Formula & Symmetry & Case & Theory & Result \\
\hline
RuGaF$_6$ & R$\bar{3}$ & neutral F-site vacancy, vs. pure elements, 32 atoms/cell & r2SCAN & ΔE$_f$ 4.67 eV \\
NaLi$_2$MoO$_3$F$_3$ & R3 & - & HSE06 & atomic volume 11.3 Å3/atom \\
CaCu$_2$Zn$_9$ & P6/mmm & - & r2SCAN & length of lattice vector a 8.256 Å; c 3.129 Å \\
Ge$_2$SiN$_4$ & I4$_1$/amd & Ga replacing Ge, 1 out of 8 & r2SCAN & length of lattice vector a 5.707 Å; c 8.082 Å; mean dopant-site bond length (CN = 6) 2.035 Å; per-atom volume change ΔV/V$_0$ 0.513 % \\